First-principles data

According to SOGGA, Ge3Si11 [I-4m2, tetragonal] (remark: doubtful) has a mean electron mass of 0.26 m_e.
According to PBEsol, KAsTe2 [R3m, rhombohedral] has a mean electron mass of 0.11 m_e.
At the PBEsol level, La3O4At [P4/mmm, tetragonal] shows a mean electron mass of 0.29 m_e.
According to rVV10, Cd2MnI5Cl [Cm, monoclinic] (remark: doubtful) has a mean electron mass of 0.35 m_e.
According to GAM, BaInO6I [P312, trigonal] has a mean electron mass of 0.50 m_e.
At the r2SCAN level, Ba2CuAgO8 [P1] (remark: doubtful: two programs disagree under PBEsol) shows a mean electron mass of 2.38 m_e.
At the PBEsol+D3(BJ) level, B2NP [P-4m2, tetragonal] shows a mean electron mass of 0.31 m_e.
At the LDA level, CsIrSe2 [P63/mmc, hexagonal] shows a mean electron mass of 0.30 m_e.